Computed values

| Formula | Symmetry | Theory | Remark | E_form [eV atom⁻¹] |
|---|---|---|---|---|
| CdPbO2 | P21/m | PBE+D3(BJ) | - | -0.9 |
| Pb₂TeO₅ | C2/c, #15 | PBE | doubtful: it includes the strain energy of another functional's geometry | -1.0 |
| SiNb₂N₃ | P-3m1, #164 | PBE+D2 | doubtful: it includes the strain energy of another functional's geometry | -0.8 |
| Sn₂ZrTiO₆ | R3m, #160 | PBE | doubtful: it includes the strain energy of another functional's geometry | -2.4 |